the gas-phase reaction W(NtBu)2(OiPr)2 → W(NtBu)2(OH)(OiPr) + propene was studied in ωB97M-V//PBE0-D3(BJ) (remark: not checked against measurements), where its activation enthalpy at 298 K (one step) equals 245.0 kJ/mol, its Gibbs energy of activation at 298 K and 1 bar (one step) equals 242 kJ/mol, its Gibbs energy of activation at 500 K and 1 bar (one step) equals 240 kJ/mol and its Gibbs energy of activation at 700 K and 1 bar (one step) equals 238 kJ/mol.

the gas-phase reaction AsH2(OSiMe3) → AsH + SiMe3(OH) was studied in r2SCAN-D4//PBE0-D3(BJ) (remark: not checked against measurements; the products need a change of spin), where its activation enthalpy at 298 K (one step) equals 205.4 kJ/mol.

the gas-phase reaction HfCp2Cl2 + B(OH)(OSiH3)2 → Hf(OB(OSiH3)2)CpCl2 + CpH (second reactant: a molecular model of boron's hydroxyl; surface modeled: silica) was studied in ωB97M-V//ωB97X-D3(BJ) (remark: not checked against measurements; part of the path wasn't followed, so the barrier may be higher), where its activation enthalpy at 298 K (from separated reactants, singlet path) equals 70.6 kJ/mol.

Within r2SCAN-D4//PBE0-D3(BJ), the gas-phase reaction SiEtF3 → SiHF3 + C2H4 (remark: not checked against measurements) is found to have an activation enthalpy at 298 K (one step) of 339.1 kJ/mol.